{"formula": "tetragonal Ag2InGaSe4", "sg": "I-4", "xc": "strained cells' stresses (r2SCAN)", "longitudinal modulus, as AMSET was given it [GPa]": 74}
{"formula": "orthorhombic Y3HgSe2", "sg": "Immm", "xc": "the bands' velocities (r2SCAN, with PBEsol's spin-orbit correction)", "plasma energy in r2SCAN, with any correction for spin-orbit coupling [eV]": 2.84}
{"formula": "HfSiS", "sg": "P4/nmm", "xc": "r²SCAN", "shear modulus [GPa]": 100, "Young's modulus [GPa]": 242}
{"formula": "rhombohedral Mg13Ir3", "sg": "R-3c", "xc": "r²SCAN", "ratio of the second-greatest to the greatest of the three principal plasma energies": 0.96, "share of sunlight that a flat surface absorbs [%]": 36, "transmittance of daylight through a film 10 nm thick [%]": 29, "plasmonic quality −ε1/ε2 at 633 nm": 0.08, "reflectance at 633 nm [%]": 50, "contrast of the reflectance between polarisations at 633 nm [points]": 8}
{"formula": "TlMoO2(PO4)", "sg": "Fddd", "xc": "r²SCAN", "calculated band gap [eV]": 3.0}
{"formula": "monoclinic Rb3LaF6", "sg": "P21/c", "xc": "r²SCAN", "shear modulus [GPa]": 10, "Young's modulus [GPa]": 26}
{"formula": "orthorhombic In5Sb3S3", "sg": "Pmm2", "xc": "r2SCAN+rVV10", "density [g/cm³]": 4.82, "energy above competing phases [meV/atom]": 100, "cohesive energy [eV/atom]": 3.17}
{"formula": "rhombohedral GaAl4Sb5", "sg": "R3m", "expt.": "Al0.8Ga0.2Sb (alloy, F-43m): band gap 1.49 eV (300 K, cast ingot, p-type 8.6e17 to 2.8e18 cm-3, optical)", "xc": "HSE06", "calculated least direct gap [eV]": 1.37}